Formula	Space group	Case	Method	Remark	Result
glassy TiO2	-	reaction Ti-O + H2S → Ti-SH + H-O of one molecule with one Ti-O bond, at one 2.08 Å bond picked for a low transition state and for a low product, with the attacked Ti bonded to 5 O, and the leaving O to 2 Ti at an angle of 143° to the bond, at the transition state	r²SCAN+rVV10	a learned potential made the glass; other bonds change too; the attacked bond doesn't fully break	imaginary normal-mode frequency with the remainder of the glass matrix immobilized 620 cm^-1; distance between the attacked Ti and the leaving O 2.27 Å; distance of the molecule's sulfur atom from the attacked titanium atom 3.10 Å; d(S_molecule–H_transferred) 1.52 Å; O···H distance (leaving atom to transferred atom) 1.34 Å
Ti	P63/mmc	close-packed steps (A and B in turn) on the (0001) surface, unreconstructed, one layer high, from the vicinal (0 1 -1 11) surface with terraces 13.8 Å wide, with two sorts of step in turn, for the Ti atom with 10 neighbours within 3.41 Å	DFT-PBEsol	-	outward displacement from the bulk position normal to the vicinal surface -0.10 Å; average bond length change relative to bulk -1.5 %; εd − EF (occupied states only) -1.16 eV
amorphous In-Ga oxide (In:Ga = 1:2)	-	In atom (bonded to 5 O; 2.54 Å from the defect) at interstitial H (charge -1; as a hydroxyl; nearest metals In at 2.5 Å, In at 2.5 Å, In at 2.5 Å, Ga at 2.9 Å and Ga at 3.1 Å)	DFT-r2SCAN	such values missed their lab check, which had only other elements; a learned potential made the glass; metals trap two of the electrons, and in HSE06 such forms are almost never as stable as charge +1; includes a lasting rearrangement of the glass	¹¹⁵In NMR quadrupolar coupling parameter C_Q 186 MHz; quadrupolar asymmetry parameter ηQ 0.58
β-Si3N4(0001) with surface densities of 6.0 nm⁻² for NH2 and 6.0 nm⁻² for NH	-	band of the wag of NH2 bonded to Hf and Si (the 3rd highest in wavenumber of 3 such; one mode per cell) at the reacting site before the step N-HfCl3* + N2H4 → N-HfCl2(NHNH2)* + HCl (earlier: HfCl4 binds at N-H and loses Cl as HCl), 1.5 nm² cell	r²SCAN+rVV10	not checked against measurements; less sure, as it couples to atoms that were held	infrared intensity per cell for polarization perpendicular to the surface 13 km/mol
Q³ α-cristobalite SiO2(101) surface (4.9 SiOH nm⁻²)	-	band of the Si-O stretch of OH bonded to Si (mixed with the motion of the slab's own bonds; bend of OH bonded to Si; 6 modes per cell) at the reacting site after the step O-SiMe3* + WF6 → O-WF5* + SiMe3F (earlier: SiMe3(NMe2) binds at O-H and loses NMe2 as HNMe2), 1.6 nm² cell	DFT-PBEsol	not checked against measurements; the product may have lower forms	infrared intensity per cell for polarization perpendicular to the surface 85 km/mol
c-In2O3	-	Bi-for-In substitution (BiIn), charge +1, spin 1/2, on the In site with 6 O at a mean 2.19 Å, about C2 symmetry, nucleus: O with 1 Bi at 2.17 Å and 3 In at 2.21 to 2.26 Å, 2.17 Å from the atom with the most spin, mean of 2 alike	r²SCAN on HSE06 geometries	in a test radical the isotropic part was over 25% off the all-electron value	isotropic ¹⁷O HFCC -64.5 MHz; anisotropic part b of the ¹⁷O hyperfine interaction (A∥ = a_iso + 2b) -21.7 MHz
amorphous phase of In-Ga-Zn-O with 1:4:1 cation stoichiometry	-	O atom (bonded to 3 Ga; 2.69 Å from the defect) at an O vacancy holding one H (charge -1; as H on metal; the missing O was bonded to 1 In and 2 Ga; nearest metals In at 1.7 Å, Ga at 1.9 Å, Ga at 1.9 Å, Ga at 3.2 Å and Ga at 3.6 Å)	LAK on r²SCAN geometries	such values missed their lab check; a learned potential made the glass; metals trap two of the electrons, and in HSE06 such forms are almost never as stable as charge +1	nuclear quadrupole coupling constant C_Q of ¹⁷O 5.42 MHz
reaction Co(SiCl3)(CO)(g) → Co(CO)(g) + SiCl3(g)	-	-	CCSD(T)//ωB97X-D3(BJ)	not checked against measurements	bond dissociation energy (BDE) at 0 K 3.00 eV
anatase TiO2 supercell of 16 formula units with 1 Sb substituting for Ti and 1 N for O	-	lowest arrangement found, stress-free, space group Pm	DFT-PBEsol	not checked against measurements	lowest optical phonon frequency ω(Γ) for the 48-atom cell with no LO-TO correction 67 cm^-1; highest zone-centre optical phonon frequency in the 48-atom cell without LO-TO splitting 903 cm^-1
borosilicate glass with four B to 15 Si (modelled as Si30B8O72)	-	reaction Si-O + NH3 → Si-NH2 + H-O of one molecule with one Si-O bond, at one 1.63 Å bond picked for a low transition state and for a low product, with the attacked Si bonded to 4 O, and the leaving O to 1 B and 1 Si at an angle of 137° to the bond	transition-state theory on r²SCAN+rVV10	not checked against measurements; the glass is a bond-switching model; no tunnelling or back reaction	log10 of the frequency factor in s⁻¹ at 25 °C, zero-point term included 13.2; common logarithm of the rate constant in s⁻¹ at T = 400 °C, given a molecule neighboring the bond 8.4; log10 of the reaction rate per bond in s⁻¹ at 400 °C, in equilibrium with the gas at 1 bar 2.0; log10 of the frequency factor in s⁻¹ at 400 °C, zero-point term included 12.7; common logarithm of the rate constant in s⁻¹ at T = 900 °C, given a molecule neighboring the bond 10.1; log10 of the reaction rate per bond in s⁻¹ at 900 °C, in equilibrium with the gas at 1 bar 3.2
β-Ga2O3	-	Mg-Zn pair (MgGa–ZnGa), charge -1, spin 1/2, on the Ga site with 4 O at a mean 1.84 Å and the Ga site with 6 O at a mean 2.00 Å, about C1 symmetry, nucleus: Mg with 6 O at 2.01 to 2.14 Å, part of the defect, 2.07 Å from the atom with the most spin	DFT-HSE06	-	e²qQ/h for ²⁵Mg -4.10 MHz; electric field gradient asymmetry parameter 0.75; net unpaired spin inside the atomic Voronoi polyhedron -0.004 electrons; s-projected spin magnetization within the atom's PAW sphere -0.001 electrons; atomic p spin population ρp (PAW sphere) -0.001 electrons
wurtzite AlN	-	P-for-N substitution (PN), charge +4	DFT-r2SCAN	such values missed their lab check, which had only other elements; metastable, as the same atoms form a lower defect; an unsure alignment	initial-state shift in Al 2p core-electron binding energy (ΔCEBE) from its perfect-crystal value, for a single atom 4.4 Å from the defect center 2.18 eV